[r2SCAN meta-GGA] Cu2HgO4 [Pbcm]: electronic dielectric permittivity εel (r2SCAN meta-GGA) = 12.78
[r2SCAN meta-GGA] Cu2Hg2CdBe3Al2Te10 [No. 5]: electronic dielectric permittivity εel (r2SCAN meta-GGA) = 8.74